Simulation summary

## monoclinic B3BeFeMn3 (Pm, #6)
r2SCAN meta-GGA results
calculated density: 6.37 g/cc
formation energy with respect to competing phases: 56 meV/atom
E_coh per atom: 4.93 eV/atom
electronic DOS g(EF): 0.22 per eV per atom

## trigonal STl2 (P31m, #157)
HSE06 hybrid DFT results
calculated direct gap Eg^dir: 1.60 eV
observed: STl2 (R-3): band gap = 1.0 eV (approximate)